Computed values

Crystal & Space group & System & Method & Remark & Result \\
\hline
Y2ZnIn & Fm-3m & neutral H interstitial, 32-atom cell, from the pure elements & DFT-HSE06 & doubtful: it includes the strain energy of another functional's geometry & formation enthalpy -0.01 eV \\
Cs3Cl2Br & P-3m1 & S substituting for Br, 1 in 4 & DFT-PBEsol & - & total spin moment per cell 1 μB; maximum site-projected spin moment 0.873 μB \\
K2MgC2O6 & R-3m & neutral C vacancy, 44-atom cell & DFT-r2SCAN & - & mean radial displacement of the defect's first coordination shell (positive outward) -0.081 Å; maximum host-atom displacement 0.260 Å \\
Ge1 Rh2 Si1 Zn4 & P-6m2, No. 187 & - & PET-OMat-S (machine-learned potential) & - & second-order elastic constant C44 46.30 GPa; Poisson's ratio (Voigt–Reuss–Hill average) 0.312; polycrystalline longitudinal sound velocity 5.055 km s⁻¹; transverse sound velocity v_t of the polycrystalline aggregate 2.644 km s⁻¹; θ_D from the mean sound velocity 354.6 K \\
CrBO4 & I-4 & - & MS1 & - & electron effective mass m* 4.93 m₀ \\
Ag1 Au6 Sn5 & Pm, No. 6 & point defect Va(Sn) (q = 0) (site 5 of 5), 24-atom cell, from the pure elements & DFT-r2SCAN & - & formation enthalpy 1.26 eV \\
Ag6 Al1 Ga1 & P4/mmm, No. 123 & point defect Cd(Ag) (next to 8 Ag and 4 Ga), 1 in 24 & DFT-r2SCAN & - & a-axis lattice constant 4.081 Å; unit-cell parameter c 8.116 Å; doped-site bond distance d_avg, averaged over the 12 nearest neighbours 2.918 Å; relative change in volume per atom 0.691 % \\
C6 Ge1 Si5 Sn2 & R3m, No. 160 & - & DFT-HSE06 & - & DOS within ~0.4 eV of E_F 0.075 states/eV per atom \\